DFT (LDA) run on TaWS3Se in #156 finished: D(E) averaged from about 0.4 eV below to about 0.4 eV above E_F = 0.339 states/eV per atom
PBE+D3(BJ) run on LaCuAl3 in #107 (remark: doubtful: it includes the strain energy of another functional's geometry) finished: heat of formation = -0.45 eV/atom